DFT results

NaCdPO4 (Pnma, No. 62) (600 K) was studied in DFT (r2SCAN), where its lattice thermal conductivity along the a axis equals 1.3 W/m·K, its κL,b equals 1.9 W/m·K and its c-axis lattice thermal conductivity equals 1.6 W/m·K.

wurtzite ZnSe was studied in DFT (r2SCAN) (remark: signs depend on the cell's orientation), where its piezoelectric modulus e15 equals -0.04 C/m2, its piezoelectric modulus e31 equals -0.06 C/m2 and its piezoelectric modulus e33 equals 0.01 C/m2.

Within DFT (r2SCAN), YCu2 (Imma) is found to have a plasma frequency along the a axis of 5.2 eV, a b-axis plasma energy of 3.8 eV and a ħω_p,c of 3.8 eV.

Cu3Cr8SnS16 (R3m) (at 300 K) was studied in DFT (r2SCAN) (remark: metallic, and in good metals electrons carry most of the heat; the lattice part leaves out scattering by electrons, so may be too high), where its lattice thermal conductivity along the a axis equals 11 W/m·K, its κL,b equals 11 W/m·K and its c-axis lattice thermal conductivity equals 12 W/m·K.